{"formula": "tetragonal SrTiO3", "sg": "I4/mcm", "case": "Mg on Ti's site next to interstitial H, charge 0, spin 1/2, about C1 symmetry, nucleus: Sr with 12 O at 2.61 to 2.92 Å, 2.81 Å from the atom with the most spin", "xc": "DD-PBE0 on HSE06 geometries", "remark": "this charge is never the stable one; some of the distortion may be the host's own; the isotropic part lacks core polarization", "strontium-87 Fermi-contact hyperfine coupling [MHz]": 3.38, "axial hyperfine constant b(⁸⁷Sr) (with A∥ = a + 2b) [MHz]": -0.23}
{"formula": "monoclinic HfO2", "sg": "P21/c", "case": "Nb on Hf's site next to Sr on Hf's site, charge 0, spin 1/2, about C1 symmetry, nucleus: Sr with 7 O at 2.33 to 2.47 Å, part of the defect, 2.37 Å from the atom with the most spin", "xc": "HSE06", "remark": "this charge is never the stable one; the isotropic part lacks core polarization", "strontium-87 Fermi-contact hyperfine coupling [MHz]": -16.6, "axial hyperfine constant b(⁸⁷Sr) (with A∥ = a + 2b) [MHz]": -5.39}
{"formula": "monoclinic ZrO2", "sg": "P21/c", "case": "Sr on Zr's site next to Ta on Zr's site, charge 0, spin 1/2, about C1 symmetry, nucleus: Sr with 7 O at 2.33 to 2.47 Å, part of the defect, 2.38 Å from the atom with the most spin", "xc": "r²SCAN on HSE06 geometries", "remark": "this charge is never the stable one; the isotropic part lacks core polarization", "strontium-87 Fermi-contact hyperfine coupling [MHz]": -21.3, "axial hyperfine constant b(⁸⁷Sr) (with A∥ = a + 2b) [MHz]": -5.34}